Calculated properties

A neutral Co-on-Si antisite in cobalt aluminum silicide CoAlSi (P21/m, #11) (36-site supercell) was studied in DFT (r2SCAN) (remark: doubtful: the average over energy may be far from the value at the Fermi level itself, and can even change the other way), where its density of states within about 0.4 eV of the Fermi energy equals 0.443 states/eV per atom.
Within hybrid DFT (HSE06), a neutral Ti-on-Zr antisite in chromium titanium zirconium nitride CrTi2ZrN4 (P4/mmm, #123) (32-site supercell) is found to have a density of states within about 0.4 eV of the Fermi energy of 0.312 states/eV per atom, a spin polarization around the Fermi energy of 5.84 % and a largest local magnetic moment (spin contribution) of 2.857 Bohr magnetons.
A N-on-C substitution (site 1 of 3) in Ge7Si4C3 (Cm, #8) (substituted fraction x = 1/9) was studied in DFT (r2SCAN), where its density of states within about 0.4 eV of the Fermi energy equals 0.087 states/eV per atom.
B2 PdCu (Pm-3m, #221) was studied in r²SCAN+D3(BJ)+SOC (remark: doubtful: the average over energy may be far from the value at the Fermi level itself, and can even change the other way), where its density of states within about 0.4 eV of the Fermi energy equals 0.973 states/eV per atom.
the manganese iron gallium nitride Mn6FeGaN2 (Fm-3m, #225) was studied in DFT (r2SCAN), where its density of states within about 0.4 eV of the Fermi energy equals 0.521 states/eV per atom, its spin polarization around the Fermi energy equals -37.02 % and its largest local magnetic moment (spin contribution) equals 3.143 Bohr magnetons.
ordered Sn0.125Ge0.875 (R3, #146) was studied in hybrid DFT (HSE06), where its density of states within about 0.4 eV of the Fermi energy equals 0.170 states/eV per atom.
A neutral Bi-on-S antisite in AuBiOS (Cmme, #67) (32-site supercell) was studied in OFR2, where its density of states within about 0.4 eV of the Fermi energy equals 0.163 states/eV per atom.
Hf substituting for V in VFe4Au (F-43m) (1 in 4) was studied in DFT (LDA) (remark: doubtful), where its density of states within about 0.4 eV of the Fermi energy equals 0.886 states/eV per atom, its spin polarization around the Fermi energy equals -6.75 %, its net spin magnetic moment per cell equals 23.23 Bohr magnetons and its largest local magnetic moment (spin contribution) equals 1.657 Bohr magnetons.
Ag2Al (P2/m) was studied in DFT (LDA), where its density of states within about 0.4 eV of the Fermi energy equals 0.269 states/eV per atom.
A neutral Te-site vacancy (site 2 of 10) in tantalum tungsten telluride Ta4WTe10 (Cm, #8) (45-site supercell) was studied in hybrid DFT (HSE06), where its density of states within about 0.4 eV of the Fermi energy equals 0.435 states/eV per atom.
A neutral Si-on-Ni antisite in titanium nickel silicide TiNiSi4 (C2/m, #12) (36-site supercell) was studied in hybrid DFT (HSE06), where its density of states within about 0.4 eV of the Fermi energy equals 0.318 states/eV per atom.
Within rVV10, a neutral Ti-site vacancy in TiClI2 (Cmcm, #63) (32-site supercell) (remark: doubtful: the moment doesn't fit the electron count, so bands are partly filled on this k-mesh) is found to have a density of states within about 0.4 eV of the Fermi energy of 0.702 states/eV per atom, a spin polarization around the Fermi energy of 9.38 %, a net spin magnetic moment per cell of 0.548 Bohr magnetons and a largest local magnetic moment (spin contribution) of 0.356 Bohr magnetons.
Within HISS, intermetallic MnFeAu4Ag12 (P-1, #2) is found to have a density of states within about 0.4 eV of the Fermi energy of 0.230 states/eV per atom, a spin polarization around the Fermi energy of -6.84 % and a largest local magnetic moment (spin contribution) of 4.625 Bohr magnetons.
Within DFT (r2SCAN), a neutral vanadium-site vacancy (next to 4 C and 2 N) in Hf2V2C3N (Pmmm, #47) (32-site supercell) is found to have a density of states within about 0.4 eV of the Fermi energy of 0.445 states/eV per atom.
intermetallic PtCoGa (P-1, #2) was studied in DFT (r2SCAN), where its density of states within about 0.4 eV of the Fermi energy equals 0.470 states/eV per atom, its spin polarization around the Fermi energy equals -29.39 % and its largest local magnetic moment (spin contribution) equals 1.779 Bohr magnetons.
Within hybrid DFT (HSE06), intermetallic TaNbAu (P4/nmm, #129) is found to have a density of states within about 0.4 eV of the Fermi energy of 0.534 states/eV per atom and an excess enthalpy over a mechanical mixture of P4/nmm Nb2Au and P4/nmm Ta2Au of -5.732 meV atom⁻¹.